DFT results

* Mn$_{2}$PtFe (space group F$\bar{4}$3m): PBE magnetic moment 1.91 μB/atom